Calculated properties

(100)-oriented ScPd2Sn2 surface [Pmmn], outermost layer ScPd2Sn2, subsurface ScPd2Sn2 by DFT-r2SCAN → work function φ 4.27 eV